Computed values

SnPO4 (space group C2) | hybrid DFT (HSE06) | calculated minimum direct band gap: 5.22 eV | calculated E_gap with SO coupling: 4.89 eV
triclinic ordered Ge0.75Si0.25Nb2Te4 (space group P-1, triclinic) | the study of doping limits (r²SCAN+rVV10, against HSE06's band edges) | E_pin(p-type) − E_VBM: -1.09 eV | n-type dopability limit below the conduction-band minimum (CBM): -0.62 eV
MgAl6O10 (space group Cm) | DFT (r2SCAN) | G: 112 GPa | elastic modulus: 286 GPa
monoclinic NiPd3Si4 (space group Pm, monoclinic) | DFT (r2SCAN) | B_0: 167 GPa
orthorhombic AlAsGaNaTe2(101) surface (space group Pmm2, orthorhombic) | r²SCAN+rVV10 | surface energy per unit area: 0.54 J m⁻²
monoclinic Bi2Na6O(10-1) surface (space group C2/c, monoclinic) | r²SCAN+rVV10 | surface energy per unit area: 0.40 J m⁻²
trigonal As3GeSi8 (space group P3m1, trigonal) | hybrid DFT (HSE06) | calculated minimum direct band gap: 0.89 eV | calculated E_gap with SO coupling: 0.88 eV | crystal density: 3.21 g/cm^3 | energy above the convex hull of competing phases: 59 meV per atom
cubic Ba2O6TaZn(111) surface (space group Fm-3m, cubic) | DFT (r2SCAN) | surface energy per unit area: 0.93 J m⁻²
triclinic Cl32InRe7Se8Te8 (space group P1, triclinic) | HSE06+D3 | magnetic moment: 0.00 μ_B/atom
triclinic AsCs4Se4 (space group P-1, triclinic) | r²SCAN+rVV10 | crystal density: 4.36 g/cm^3 | energy above the convex hull of competing phases: 24 meV per atom | cohesion energy: 2.99 eV/atom
rhombohedral ordered CsNdSe1.5S0.5(01-12) surface (space group R-3m, rhombohedral) | r²SCAN+rVV10 | surface energy per unit area: 0.44 J m⁻²
Ca2MgTeO6 (space group P21/c), (10-1) surface | DFT (r2SCAN) | surface energy per unit area: 1.43 J m⁻²
monoclinic Mo24N13 (space group Pm, monoclinic), neutral V_N center, N-rich | DFT (r2SCAN) | energy of formation: 0.34 eV
orthorhombic ErLuNi (space group Pnma, orthorhombic) | DFT (r2SCAN) | crystal density: 10.22 g/cm^3 | energy above the convex hull of competing phases: 7 meV per atom | density of states at the Fermi level: 0.90 per eV per atom
monoclinic Cl5CuNa4 (space group C2/m, monoclinic) | DFT (r2SCAN) | magnetic moment: 0.00 μ_B/atom
orthorhombic ordered Ni2Ge0.5Si0.5(013) surface (space group Pnma, orthorhombic), no spin | DFT (r2SCAN) | surface energy per unit area: 1.87 J m⁻²